DFT results

We ran transition-state theory on HSE06-D3(BJ) on r2SCAN+rVV10 geometries on one Ne atom on free-standing pristine monolayer InSe (remark: not checked against measurements; rough, by a factor of ten or more; no tunnelling) and found that its log10 of the rate of crossing the barrier through the sheet in s⁻¹ (per opening, from the gas at 1 bar, 25 °C) is -35.3 and its log10 of the rate of crossing the barrier through the sheet in s⁻¹ (per opening, from the gas at 1 bar, 400 °C) is -12.2.
When one He atom on free-standing graphene with a four-atom hole (one C and its three neighbours) is calculated with transition-state theory on r2SCAN+rVV10 (remark: not checked against measurements; rough, by a factor of ten or more; no tunnelling), the log10 of the rate of crossing the barrier through the sheet in s⁻¹ (per opening, from the gas at 1 bar, 25 °C) is -3.9, the log10 of the prefactor for crossing the barrier through the sheet in s⁻¹ (per opening, from the gas at 1 bar, 25 °C) is 6.1, the log10 of the rate of crossing the barrier through the sheet in s⁻¹ (per opening, from the gas at 1 bar, 400 °C) is 2.1 and the log10 of the prefactor for crossing the barrier through the sheet in s⁻¹ (per opening, from the gas at 1 bar, 400 °C) is 6.5.
We ran transition-state theory on rev-vdW-DF2 on r2SCAN+rVV10 geometries on one Br atom on free-standing monolayer h-BN with an O-substituted single B vacancy (its 3 rim atoms replaced by O) (remark: not checked against measurements; bonds of the sheet break open; the atom probably desorbs more easily than it passes; rough, by a factor of ten or more; no tunnelling) and found that its log10 of the rate of crossing the barrier through the sheet in s⁻¹ (from where it lands, 25 °C) is -69.4 and its log10 of the rate of crossing the barrier through the sheet in s⁻¹ (from where it lands, 400 °C) is -24.6.
When atomic selenium (one atom) on free-standing pristine ML 1H-WS2 is calculated with transition-state theory on RPBE-D3(0) on r2SCAN+rVV10 geometries (remark: not checked against measurements; bonds of the sheet break open; new bonds form within the sheet; the atom probably desorbs more easily than it passes; rough, by a factor of ten or more; no tunnelling), the log10 of the rate of crossing the barrier through the sheet in s⁻¹ (from where it lands, 25 °C) is -116.5 and the log10 of the rate of crossing the barrier through the sheet in s⁻¹ (from where it lands, 400 °C) is -45.1.
When atomic silicon (one atom) on free-standing pristine ML 1H-WS2 is calculated with transition-state theory on RPBE-D3(0) on r2SCAN+rVV10 geometries (remark: not checked against measurements; bonds of the sheet break open; the atom probably desorbs more easily than it passes; assumes that the spin changes freely; rough, by a factor of ten or more; no tunnelling), the log10 of the rate of crossing the barrier through the sheet in s⁻¹ (from where it lands, 25 °C) is -48.5 and the log10 of the rate of crossing the barrier through the sheet in s⁻¹ (from where it lands, 400 °C) is -15.2.
When one S guest atom on free-standing monolayer h-BN containing a four-atom pore (one N site and its three neighbours) with 6 rim O substituents is calculated with transition-state theory on rev-vdW-DF2 on r2SCAN+rVV10 geometries (remark: not checked against measurements; a lower path may be missing; the atom probably desorbs more easily than it passes; rough, by a factor of ten or more; no tunnelling), the log10 of the rate of crossing the barrier through the sheet in s⁻¹ (from where it lands, 25 °C) is -4.5 and the log10 of the rate of crossing the barrier through the sheet in s⁻¹ (from where it lands, 400 °C) is 4.2.